According to DD-PBE0 on HSE06 geometries, Cr_Ga in GaN (charge +1, spin 1, about C3v symmetry, nucleus: Ga with 4 N at 1.94 to 1.96 Å, 6.07 Å from the atom with the most spin, mean of 6 alike) (remark: the isotropic part lacks core polarization) has an isotropic ⁶⁹Ga hyperfine coupling a of 0.83 MHz and an axial ⁶⁹Ga hyperfine coupling b (A∥ = a + 2b) of 0.08 MHz.